lone Mo adatom on two epitaxial Ru monolayers strained to the in-plane lattice of the underlying Ir(111) by r2SCAN+rVV10 (remark: not checked against measurements; the program warned about an electronic state; the added element's arrangement is assumed) -> lowest hopping diffusion barrier 0.579 eV
single Ru adatom on monolayer MoS2 under 3% of biaxial tension by r2SCAN+rVV10 (remark: this method missed its lab check on barriers) -> lowest hopping diffusion barrier 0.793 eV
single Cu adatom on a bilayer of Ni adopting the in-plane lattice of Cu(111) by PBEsol (remark: not checked against measurements; the added element's arrangement is assumed) -> lowest hopping diffusion barrier 0.070 eV
a single Cu adatom on monolayer 1T-SnS2 by PBEsol (remark: the same calculation in r2SCAN+rVV10 missed its lab check on barriers) -> lowest hopping diffusion barrier 0.545 eV
Ru adatom on bare TiC(100) by r2SCAN+rVV10 (remark: this method missed its lab check on barriers) -> lowest hopping diffusion barrier 0.452 eV
lone Mo adatom on two epitaxial Ir monolayers strained to the in-plane lattice of the underlying Rh(111) by PBEsol (remark: not checked against measurements; the added element's arrangement is assumed) -> lowest hopping diffusion barrier 0.555 eV
single Zn adatom on Si(111), with one CH3 on each top Si atom by PBEsol (remark: the same calculation in r2SCAN+rVV10 missed its lab check on barriers) -> lowest hopping diffusion barrier 0.003 eV
lone Mo adatom on two epitaxial Rh monolayers strained to the in-plane lattice of the underlying Ru(0001) by r2SCAN+rVV10 (remark: not checked against measurements; the slab's magnetism may be an artefact; the added element's arrangement is assumed) -> lowest hopping diffusion barrier 0.505 eV